First-principles data

1. Zr4SeS3 [I4mm]: optB88-vdW computed band-gap energy 0.00 eV
2. vacancy-ordered double perovskite Cs$_2$HfBr$_6$, initially in the Fm-3m phase: r2SCAN+D3(BJ) atomic volume 35.2 Å3/atom